crystal, case, method, remark, result
gaseous RhCl3, -, r²SCAN-D4//PBE0-D3(BJ), a ground state's spin is unsure, energy of the triplet relative to the singlet -21.0 kJ/mol; energy of the quintet relative to the singlet -0.6 kJ/mol
gaseous [V(NH2)4]2, -, r²SCAN-D4//PBE0-D3(BJ), a ground state's spin is unsure, energy of the triplet relative to the singlet 1.0 kJ/mol
gaseous Ni(guan)2, "guan: N,N'-diisopropyl-2-dimethylamidoguanidinato", r²SCAN-D4//PBE0-D3(BJ), a ground state's spin is unsure, energy of the triplet relative to the singlet 23.5 kJ/mol
gaseous Co(dmp)3, dmp: 3-dimethylaminopropyl, PBE0-D3(BJ), a ground state's spin is unsure, energy of the triplet relative to the singlet -19.8 kJ/mol
gaseous Co(iPr-amd)3, "iPr-amd: N,N'-diisopropylacetamidinato", ωB97M(2)//PBE0-D3(BJ), -, energy of the triplet relative to the singlet 100.7 kJ/mol
gaseous ScF, -, ωB97M(2)//PBE0-D3(BJ), a ground state's spin is unsure, energy of the triplet relative to the singlet 13.3 kJ/mol
gaseous LaF, -, ωB97M-V//PBE0-D3(BJ), spin-contaminated, energy of the triplet relative to the singlet 20.4 kJ/mol
gaseous WO2, -, r²SCAN-D4//PBE0-D3(BJ), -, energy of the triplet relative to the singlet 12.0 kJ/mol
gaseous Os(CO)3, -, ωB97M-V//PBE0-D3(BJ), -, energy of the triplet relative to the singlet 29.3 kJ/mol
gaseous MoCp(CO)(NO), -, PW6B95-D3(BJ)//ωB97X-V, -, singlet–triplet gap (ET − ES) 25.8 kJ/mol
gaseous [WMe5]2, -, ωB97M-V//PBE0-D3(BJ), -, energy of the triplet relative to the singlet 23.0 kJ/mol
gaseous Co(C2H5)I(CO)2(NO), -, ωB97M-V//ωB97X-D3(BJ), spin-contaminated, singlet–triplet gap (ET − ES) 26.4 kJ/mol